Computed values

PBEsol run on HfTiMoPd (space group P4mm), neutral Mo vacancy, 32-atom cell finished: electronic DOS in a window of about ±0.4 eV centered on the Fermi energy = 0.768 states/eV per atom
r2SCAN run on Ca1 In1 Mg1 (space group P31m, #157), V_In[0] (next to 3 Ca and 6 Mg), 27-atom cell finished: electronic DOS in a window of about ±0.4 eV centered on the Fermi energy = 0.516 states/eV per atom
LDA run on Cu7 Pt4 Rh1 (space group P3̄m1, #164), Au_Cu (site 4 of 4), 3.57% Au finished: electronic DOS in a window of about ±0.4 eV centered on the Fermi energy = 0.555 states/eV per atom
r2SCAN run on Au1 Nb2 Ru2 (space group P4/mbm, #127), Nb_Au[0], 30-atom cell finished: electronic DOS in a window of about ±0.4 eV centered on the Fermi energy = 0.691 states/eV per atom
PBEsol run on ZrSi2 (space group C2/c), Na substituting for Zr, 1 in 10 finished: electronic DOS in a window of about ±0.4 eV centered on the Fermi energy = 0.217 states/eV per atom
optB88-vdW run on Ga1 Pd2 Sr1 Zn1 (space group I4̄m2, #119), V_Sr[0], 25-atom cell finished: electronic DOS in a window of about ±0.4 eV centered on the Fermi energy = 0.419 states/eV per atom
r2SCAN run on ordered Hf₀.₆Ti₀.₄N (space group I4/mmm, #139), Hᵢ[0], 50-atom cell finished: electronic DOS in a window of about ±0.4 eV centered on the Fermi energy = 0.382 states/eV per atom
PBEsol run on C3 Nb1 Ta1 W2 (space group R3m, #160), V_W[0] (3-fold site), 28-atom cell finished: electronic DOS in a window of about ±0.4 eV centered on the Fermi energy = 0.410 states/eV per atom
optPBE-vdW run on Al2 Co1 Hf2 Ir2 Ni1 (space group P4̄m2, #115), Pt_Ir (site 1 of 2), 1 in 8 finished: electronic DOS in a window of about ±0.4 eV centered on the Fermi energy = 0.540 states/eV per atom, spin polarization P close to the Fermi level = 7.61 %, maximum local spin moment = 1.070 μB
PBEsol run on Mo1 Si10 Ta2 W2 (space group Fmm2, #42), substitutional vanadium on the tantalum site (site 1 of 2), 1 in 6 finished: electronic DOS in a window of about ±0.4 eV centered on the Fermi energy = 0.232 states/eV per atom
vdW-DF3-opt2 run on V6CrOs3Ru2 (space group Immm) finished: electronic DOS in a window of about ±0.4 eV centered on the Fermi energy = 1.105 states/eV per atom
HSE06 run on In3 Pt2 Y2 (space group C2/m, #12) finished: electronic DOS in a window of about ±0.4 eV centered on the Fermi energy = 0.511 states/eV per atom